InGaAlP3 (space group Cm) was studied in RPBE, where its CBM effective mass equals 0.13 m₀.

MoSSe (space group C2/m, #12) (+2% biaxial strain in the (100) plane) was studied in LDA, where its CBM effective mass equals 0.64 m₀.

ordered MoSe0.5Te1.5 (space group P3m1, #156) (+1.5% biaxial strain in the (0001) plane, other dimensions held) was studied in rev-vdW-DF2, where its CBM effective mass equals 0.80 m₀.

Ca2ClF3 (space group R3m, #160) (at 6 GPa) was studied in PBEsol, where its CBM effective mass equals 0.60 m₀.

LuO7ScSi2 (space group C2, #5) was studied in PBE, where its CBM effective mass equals 2.22 m₀.

ordered AlP0.25As0.5Sb0.25 (space group P3m1, #156) (on the lattice of Ga4PAs2Sb) was studied in PBEsol (remark: doubtful), where its CBM effective mass equals 0.18 m₀.

Within LDA, CdMg4S3Se2 (space group R3m) is found to have a CBM effective mass of 0.21 m₀.

Al3N6Sc2Y (space group C2/m, #12) (+1% biaxial strain in the (001) plane) was studied in r2SCAN, where its CBM effective mass equals 0.39 m₀.

CdI2-type I2Mg (+2% biaxial strain in the (0001) plane, other dimensions held) was studied in PBE+D3(BJ), where its CBM effective mass equals 0.50 m₀.

Within PBE+U, O6PbSn2Sr (space group P4/mmm, #123) is found to have a CBM effective mass of 0.19 m₀.

AlHf2O8Ta (space group I-4, #82) was studied in PBE, where its CBM effective mass equals 1.31 m₀.

Within PBE, CN2TeZn6 (space group Pmn21, #31) (+3.6% biaxial strain in the (100) plane) is found to have a CBM effective mass of 0.13 m₀.

ClCu3S3Te (space group R3m, #160) (-0.5% biaxial strain in the (11-20) plane) was studied in PW91, where its CBM effective mass equals 0.36 m₀.

Al2GaIn3N6 (space group Cm, #8) (+2.4% biaxial strain in the (001) plane, other dimensions held) was studied in PBEsol, where its CBM effective mass equals 0.11 m₀.

Within r2SCAN, BeO4Te (space group I-4, #82) is found to have a CBM effective mass of 0.66 m₀.

Within optB88-vdW, AlGa2N3 (space group Immm, #71) (-0.5% uniaxial strain along [001]) is found to have a CBM effective mass of 0.29 m₀.

LiBiO3 (space group C2/m) was studied in mBJ, where its CBM effective mass equals 0.58 m₀.

O3SiZn (space group C2/m, #12) (-1.5% uniaxial strain along [010]) was studied in GLLB-SC, where its CBM effective mass equals 0.39 m₀.

anti-Ruddlesden-Popper Ca4OSb2 (space group I4/mmm, #139) (+1.6% biaxial strain in the (001) plane, other dimensions held) was studied in PBEsol, where its CBM effective mass equals 0.22 m₀.

In2Ga4AlN7 (space group Imm2) was studied in PBE, where its CBM effective mass equals 0.13 m₀.

Within GLLB-SC, macedonite (O3PbTi) (remark: doubtful) is found to have a CBM effective mass of 1.01 m₀.

thenardite (Na2SO4) (space group Fddd) was studied in r2SCAN, where its CBM effective mass equals 0.52 m₀.

Within PBEsol, ordered In0.25Al0.75P0.5As0.5 (space group R3m, #160) (at 1 GPa) is found to have a CBM effective mass of 0.33 m₀.

A free-standing 2D crystal of Hf2S2Se4Zr (+1.5% uniaxial strain in its plane, at right angles to a shortest lattice vector) was studied in PBEsol (remark: doubtful), where its CBM effective mass equals 0.36 m₀.